Cl6HgRbSc in P-31c, #163 by r2SCAN+rVV10 -> EFG tensor eigenvalue V_zz for Hg 1.95 ×10²¹ V/m², mercury electric field gradient (EFG) asymmetry parameter 0.00
Au2SnZn4 in P4_2/mnm, #136, 197Au Mössbauer parameters by r²SCAN -> electric quadrupole splitting at the gold nucleus -2.31 mm/s, EFG tensor eigenvalue V_zz for Au -21.7 ×10²¹ V/m², gold electric field gradient (EFG) asymmetry parameter 0.17
Cu2FePt5 in I4/mmm, #139 by r2SCAN+SOC -> orbital moment μ_L of Fe for spins parallel to the c axis 0.064 μ_B, orbital moment μ_L of Cu for spins parallel to the c axis -0.005 μ_B, μ_orb of Fe (spins ∥ [110]) 0.067 μ_B, μ_orb of Cu (spins ∥ [110]) -0.011 μ_B
CePd2Al3 in P6/mmm by r²SCAN -> first (lowest) plasmon energy 14.52 eV
CaHfO7Si2 in C2, #5 by r²SCAN -> RMS atomic displacement (Si, a axis, 298 K) 0.060 Å, Si rms displacement from equilibrium along b, ⟨u_b²⟩^(1/2), at 298 K 0.065 Å, root-mean-square displacement of silicon along the c axis at 298 K 0.061 Å, RMS atomic displacement (O, a axis, 298 K) 0.085 Å, O rms displacement from equilibrium along b, ⟨u_b²⟩^(1/2), at 298 K 0.084 Å, root-mean-square displacement of oxygen along the c axis at 298 K 0.088 Å
Ni3Pt in Cmcm, #63 by r2SCAN+SOC -> m_orb(Pt) for M ∥ a 0.101 μ_B, Pt orbital moment for magnetization along the b axis 0.104 μ_B
AuGa2La in Cmcm, #63 by r²SCAN -> absolute value of the nuclear quadrupole coupling constant of gold 23.0 MHz, highest Au NQR frequency 11.6 MHz
tetragonal Pb2ZrTiO6(100) [perovskite (110)]/cubic BAs(110) heterostructure by r2SCAN+rVV10 with HSE06 band edges (remark: this method missed its lab check) -> conduction band offset ΔE_c (positive if lower in the substrate) -1.20 eV
Ba2N3V in Cmce, #64, Si replacing vanadium (Si_V), at the chemical potential limit most favorable to the defect by r2SCAN with HSE06 band edges -> defect formation energy at the valence band maximum (q = 0) 1.00 eV
Fe6NiP4 in P-6m2, #187 by r2SCAN+SOC -> μ_orb of Ni (spins ∥ [120]) 0.020 μ_B
ZnSn2O5 in Cmcm, Al on Zn's site, in the growth that favours it most by r2SCAN with HSE06 band edges (remark: further charges may be stable) -> defect formation energy at the valence band maximum (q = 0) 0.46 eV
SmOsSi3 in I4mm by r²SCAN -> EFG tensor eigenvalue V_zz for Os -6.76 ×10²¹ V/m², osmium electric field gradient (EFG) asymmetry parameter 0.00, absolute value of the nuclear quadrupole coupling constant of osmium 141 MHz, highest Os NQR frequency 70.3 MHz
YbMnIrGe2 in I-4m2 by r²SCAN -> absolute value of the nuclear quadrupole coupling constant of iridium 85.4 MHz, highest Ir NQR frequency 42.7 MHz
trigonal BaSb2O6(10-12)/eulytite-type Bi4Ge3O12(100) heterostructure by r2SCAN+rVV10 with HSE06 band edges (remark: this method missed its lab check) -> conduction band offset ΔE_c (positive if lower in the substrate) -0.01 eV
AgF6FeZn in P-31c, #163 by r2SCAN+SOC -> orbital moment of Fe with magnetisation in the [1 0 0.01] direction 0.012 μ_B, orbital moment of Fe with magnetisation in the [−0.05 0 1] direction 0.013 μ_B
SSeW in P-6m2, #187, W-site vacancy (V_W), 1d site at (1/3, 2/3, 0.5) by HSE06 (remark: further charges may be stable) -> (0/+) thermodynamic transition level above the valence band edge 0.20 eV
palmierite-type Ba3O8P2, Y replacing Ba (Y_Ba), 3a (0, 0, 0), allowed μ_i giving the lowest defect ΔH_f by r2SCAN with HSE06 band edges -> E_form (E_F at midgap) 1.03 eV
AuSbSr in P6_3/mmc, #194 by r2SCAN+rVV10 -> EFG tensor eigenvalue V_zz for Au 39.8 ×10²¹ V/m², gold electric field gradient (EFG) asymmetry parameter 0.00
Fm-3m Ar(111) on P6322 SrTa4O11(11-20) by r2SCAN+rVV10 -> work of separation (WoS) 0.16 J/m^2, interfacial dipole -0.23 eV
orthorhombic Y2W3O12 in Pbcn, Cl on O's site, site 8d at 0.16 0.14 0.21, in the growth that favours it most by r2SCAN with HSE06 band edges -> E_form (E_F at midgap) 0.99 eV
Y3Au2Al3 in P-62m, 197Au Mössbauer spectrum by r²SCAN -> electric quadrupole splitting at the gold nucleus 1.37 mm/s, EFG tensor eigenvalue V_zz for Au 12.9 ×10²¹ V/m², gold electric field gradient (EFG) asymmetry parameter 0.00
Hf3O3N2 in Cm, O vacancy, site 2a at 0.91 0 0.82, in the growth that favours it most by r2SCAN with HSE06 band edges -> defect formation energy at the valence band maximum (q = +2) -2.48 eV, defect formation energy at the valence band maximum (q = +1) -0.45 eV, defect formation energy at the valence band maximum (q = 0) 2.14 eV, defect formation energy at the valence band maximum (q = -1) 6.03 eV, defect formation energy at the valence band maximum (q = -2) 10.21 eV
La3S6Y in R-3, #148, hole carriers by r2SCAN+SOC -> largest ratio of power factor to scattering time at room temperature 8.5 ×10¹⁰ W/(m K² s), largest ratio of power factor to scattering time at 600 K 14 ×10¹⁰ W/(m K² s), largest ratio of power factor to scattering time at 900 K 17 ×10¹⁰ W/(m K² s)
S2V in R-3m, #166 by r2SCAN+SOC -> magnetic anisotropy constant K -0.34 MJ/m³, E_MAE -0.12 meV per magnetic atom, total spin magnetisation (μ₀M_spin) 0.22 T